Computed values

Formula  Case  Method  Remark  Result
amorphous SiO<sub>2</sub> surface with an F coverage of 4.1 nm⁻²  ligand transfer F* + SiCl2(CH3)2 → Cl* + SiFCl(CH3)2, which hands Cl to a top Si atom (originally bonded to 3 O and 1 F), 1.45 nm² cell  HSE06-D3(BJ)//r2SCAN+rVV10  r2SCAN+rVV10 missed its lab check on barriers; one patch of a glass that a learned potential made  activation barrier (from the adsorbed state) 1.97 eV; transition-state energy (relative to the separated reactants) 1.32 eV; reverse barrier (from the adsorbed products) 1.51 eV; overall barrier (largest rise from any state to a later one, desorption included) 1.97 eV
reaction Ir(CH2CHCHCH2)(Cp)* → Ir(CH2CHCCH2)(Cp)* + H* on Ir(111)  -  RPBE//rev-vdW-DF2  this method puts whole depositions too far uphill  reaction energy (each species adsorbed separately) -2.21 eV
amorphous InGaZnO4 of low density (4.75 g/cm³)  O atom (bonded to 1 In, 1 Ga and 2 Zn; 2.60 Å from the defect) at an O vacancy holding two H (charge +2; as one H on metal and a hydroxyl; the missing O was bonded to 2 In, 1 Ga and 1 Zn; nearest metals Ga at 1.9 Å, In at 2.2 Å, In at 2.6 Å, Zn at 2.6 Å and Zn at 3.5 Å)  LAK on r2SCAN geometries  such values missed their lab check; a learned potential made the glass; the sign means little, as η is near 1  quadrupole coupling C_Q of ¹⁷O -2.26 MHz
the gas-phase dissociative ionization e⁻ + O2CH → CO2⁺ + H + 2 e⁻  parent molecule: the neutral radical of the formato ligand  CCSD(T)//ωB97X-D3(BJ)  not checked against measurements  thermochemical threshold energy at 0 K 13.10 eV
Hf-substitutional Fe in freestanding ML 1T-HfS<sub>2</sub>  -  dielectric-dependent range-separated hybrid r2SCAN  -  most stable charge with Fermi level in mid gap -1 e; highest stable charge 2 e; lowest stable charge -2 e
non-crystalline In–Ga–Zn oxide with [In]:[Ga]:[Zn] = 2:1:2  Zn atom (bonded to 4 O; 3.80 Å from the defect) at an O vacancy (charge 0; the missing O was bonded to 3 In and 1 Ga; nearest metals Ga at 1.8 Å, In at 2.0 Å, In at 2.4 Å, In at 2.5 Å and Ga at 3.5 Å)  DFT (r2SCAN)  not checked against measurements; a learned potential made the glass; with the core hole its sign may differ  initial-state Zn 1s binding-energy shift (relative to its element's mean in the defect-free film) 0.30 eV; initial-state Zn 1s binding-energy shift (relative to the same atom without the defect) -0.03 eV
the gas-phase dissociative ionization e⁻ + Zr(NEt2)4 → Zr(NEt2)3 + NEt2⁺ (rearranged) + 2 e⁻  -  B2GP-PLYP-D3(BJ)//ωB97X-D3(BJ)  not checked against measurements  thermochemical threshold energy at 0 K 8.99 eV
the aqueous cleavage of the B-N bond of B(OH)2-NHSiH3 (a cluster model of SiBN) by water  3 further explicit waters, in pure water, associative path  ωB97M-V/C-PCM//B3LYP-D4  this method missed its lab check; the change with temperature is unreliable  log10 of the Eyring rate per bond in s⁻¹ (80 °C, in pure water) -2.1; log10 of the Eyring rate per bond in s⁻¹ (160 °C, in pure water) -1.1
reaction Mo(CH2CHCH2)Cp(CO)2* → Mo(CH2CHCH)Cp(CO)2* + H* on Mo(110) precovered with 1.7 CH2CHCH2 per nm²  1.75 nm² cell  harmonic transition-state theory on rev-vdW-DF2  this method missed its lab check on clean surfaces' barriers; may be too fast, as any rise to the separated fragments isn't counted  log10 of the reaction probability per collision from the gas (300 °C, if the layer doesn't block it) 0.0
rutile TiO2 with 2 Sc for Ti and 1 O vacancy in 8 formula units  lowest arrangement found, (101) film clamped to the lattice of MoO2, space group P1, the ideal rutile cell's axes, single domain at 0 K and fixed strain  DFT-PBEsol  the same calculation in r2SCAN+rVV10 missed its lab check; undoped rutile TiO2 comes out much too soft  lowest principal static permittivity 18.1; middle principal static permittivity 40.1; highest principal static permittivity 78.5
beta-Si<sub>3</sub>N<sub>4</sub> (0001) surface, 6.0 NH<sub>2</sub>/nm² + 6.0 NH/nm²  reaction N-H* + Hf(NEt2)4 → N-Hf(NEt2)3* + HNEt2 (first ligand exchange), 1.50 nm² cell  ωB97M-V//r2SCAN+rVV10  r2SCAN+rVV10 missed its lab check on barriers  activation barrier (from the adsorbed state) 1.21 eV; transition-state energy (relative to the separated reactants) 0.14 eV; reverse barrier (from the adsorbed products) 0.34 eV
bare tungsten(110)  reaction [C5H14NSi]* + HfCp(NMe2)3 → NMe2* + [C5H14NSi]Hf(C5H5)(NMe2)2* (HfCp(NMe2)3 = (cyclopentadienyl)tris(dimethylamido)hafnium) at a full inhibitor layer of (dimethylamino)trimethylsilane (bound by SiMe3(NMe2) → SiC5H14N* + ½ H2; 2.0 per nm²), 1.48 nm² cell  optB88-vdW//r2SCAN+rVV10  not checked against measurements; from a constrained structure, not a true saddle  transition-state energy (relative to the separated reactants) 2.20 eV; activation barrier (from the adsorbed state) 3.11 eV
gaseous TiCl2(NH2)  name: amidodichlorotitanium  ωB97M-V//ωB97X-D3(BJ)  -  Ti 3d share of the extra electron's orbital in the relaxed anion 89 %; share of the extra electron's orbital in the relaxed anion that lies outside the free atoms' occupied shells 5 %; root-mean-square radius of the extra electron's orbital in the relaxed anion 1.1 Å
one S atom on free-standing graphene with a single C vacancy  at the transition state for passing through  r2SCAN+rVV10  -  harmonic wavenumber of the guest with the sheet held still (highest mode) 738 cm-1; harmonic wavenumber of the guest with the sheet held still (2nd highest mode) 735 cm-1; harmonic wavenumber of the guest with the sheet held still (3rd highest mode, negative if imaginary) -405 cm-1
aqueous SiH<sub>2</sub>(OH)-GeH<sub>3</sub> + F⁻ reaction (Si–Ge cleavage, SiGe cluster model)  3 further explicit waters, etchant at 1 mol/L, associative path  ωB97M-V/C-PCM//B3LYP-D4  this method missed its lab check; the change with temperature is unreliable; rough, as its top isn't a saddle; ωB97M-V's barriers for Ge and SiGe are far above those from measured etch rates  log10 of the Eyring rate per bond in s⁻¹ (80 °C, 1 mol/L of etchant) 4.5
the gas-phase dissociative ionization e⁻ + CF3CH2CF3 → CF3CH2⁺ (rearranged) + CF3 + 2 e⁻  parent molecule: 1,1,1,3,3,3-hexafluoropropane  CCSD(T)//ωB97X-D3(BJ)  -  thermochemical threshold energy at 0 K 13.25 eV